DFT results

formula	symmetry	system	method	remark	result
(010)-oriented Mg₂La₃Au₃Sn surface	Amm2	6.5 Å film	HISS	doubtful: it includes the strain energy of another functional's geometry	surface energy per unit area 1.13 J m⁻²
Mg5AgIn4	P4/mmm	-	PET-OMat-S (machine-learned potential)	-	E_form -0.13 eV atom⁻¹
CoTeI	-	2D sheet	r²SCAN	-	E_vac − EF 5.28 eV
(010)-oriented Sr₂AlGeP surface	P2₁/m	4.2 Å film	LDA	-	calculated energy band gap 0.39 eV
D03 Fe₃Ge	-	-	r²SCAN	doubtful	net spin magnetic moment per cell 28.32 μ_B
TaSn₂	P6₄22	-	r²SCAN	-	cell length a 5.371 Å; lattice constant c 7.404 Å; mass density 11.27 g/cc; mean nearest-neighbour distance 2.913 Å; min. internuclear distance 2.913 Å
Sn₄Ge₆SiC	Cm	-	r²SCAN-L	-	near-Fermi-level density of states (DOS, window half-width ≈ 0.4 eV) 0.114 states/eV per atom
PtTa₂Se₆	-	neutral V_Ta center in a sheet, 27-atom cell	GGA-PBEsol	-	near-Fermi-level density of states (DOS, window half-width ≈ 0.4 eV) 0.250 states/eV per atom
Sr2Pd4P3Sb	P-4m2	Sn substituting for Sb, 1 in 4	r²SCAN	-	near-Fermi-level density of states (DOS, window half-width ≈ 0.4 eV) 0.480 states/eV per atom
ordered Ga₀.₆Al₀.₄As₀.₆Sb₀.₄	Imm2	neutral Asᵢ center, 30-atom cell	DD-r²SCANH	doubtful: a missing or small moment may come from starting with too little spin, or none	calculated largest Eg near the Fermi energy 0.779 eV; calculated HOMO-LUMO gap 0.000 eV; net spin magnetic moment per cell 0.000 μ_B; highest spin magnetic moment among all atomic sites 0.000 μ_B
Ti₂GaC	R3m	B_C center, 1 in 7	PET-OMAD-S (machine-learned potential)	-	ΔE_sub 1.52 eV
TiMoCoAl	F-43m	Fe substituting for Mo, 1 in 8	PET-OMat-S (machine-learned potential)	-	ΔE_sub -0.84 eV